Compound; System; Theory; Remark; Direct multiphonon capture cross-section at 300 K (electron capture at charge +1) [cm²]
Si-I; C on a lattice site next to a Cr interstitial defect, net spin moment: 5 μB for charge +1, 4 μB for charge 0, metastable defect configuration for charge +1; r²SCAN + one-dimensional multiphonon theory with HSE06 coupling; "the pair isn't bound at some charges; the carrier changes its orbital on the way; from an extrapolated curve; near or past the s-wave limit, so it only shows fast capture; such values missed their lab check badly, and real capture can be far faster"; 1.4e-13